DFT results

formula	space group	system	theory	remark	top zone-centre optical mode [1/cm]
Fe7Al2	P-3m1	at 9 GPa	r²SCAN	without LO-TO splitting	380
NbCoMo4	Cmm2	-	HSE	without LO-TO splitting	279
rhombohedral CV2	R-3m, no. 166	at the lattice parameters of Mo2C	PET-OMAD-S (machine-learned potential)	without LO-TO splitting	688
WPt2	Immm	+3% biaxial strain in the (001) plane, other dimensions held	r²SCAN	without LO-TO splitting	176
orthorhombic ClI2Li3	Imm2, no. 44	biaxial ε_∥ = +0.75%, (001) plane	GGA-PBEsol	without LO-TO splitting	358
Cs2SeCl4Br2	I4/mmm	-	r²SCAN	without LO-TO splitting	260
AlCl3	R-3	at 3 GPa	rVV10	without LO-TO splitting	433
orthorhombic Ag2S3Si	Cmc21, no. 36	-	GGA-PBEsol	without LO-TO splitting	557
RbTaF6	Fm-3m	-	PET-MAD-S 1.6+D3(BJ) (machine-learned potential)	without LO-TO splitting	685
monoclinic Cu2S3Si	-	-	r²SCAN	without LO-TO splitting	553
ZrNiCuSi2	I-4m2	-	SevenNet-l3i5 (machine-learned potential)	without LO-TO splitting	496
tetragonal O4SiTi	I-4, no. 82	-	rigid-ion Morse (force field)	without LO-TO splitting	1057
tetragonal AgO4Sr2	I4/mmm, no. 139	-	HSE	without LO-TO splitting	645
orthorhombic Si2V	Fddd, no. 70	at the lattice parameters of TiSi2	HSE	without LO-TO splitting	431
GaVO4	Cmcm	-	LDA	without LO-TO splitting	968
monoclinic CaMgS3Sr	C2/c, no. 15	at the lattice parameters of SrCaMgSe3	PET-OMat-S (machine-learned potential)	without LO-TO splitting	246
Bi2O2S	P-3m1	+1% biaxial strain in the (0001) plane	HSE	without LO-TO splitting	396
tetragonal AgCRuSc2	P4/mmm, no. 123	-	GGA-PBEsol	without LO-TO splitting	772
cubic F6FeV	Fm-3m, no. 225	-	PET-OMat-S (machine-learned potential)	not the ground state; without LO-TO splitting	592
monoclinic Ag2O7P2	C2/m, no. 12	-	GGA-PBEsol	without LO-TO splitting	1087
triclinic TaTi5	P-1, no. 2	-	EAM (force field)	without LO-TO splitting	284
cubic AsNaSr	F-43m, no. 216	at the lattice parameters of NaSrP	GGA-PBEsol	doubtful; without LO-TO splitting	183
tetragonal Al2Ir5La	I4/mmm, no. 139	at the lattice parameters of LaPt5Al2	PET-OMat-S (machine-learned potential)	without LO-TO splitting	326
monoclinic AsIn4N2P	Pm, no. 6	+2.25% shear, axes [010] and [001]	HSE	without LO-TO splitting	508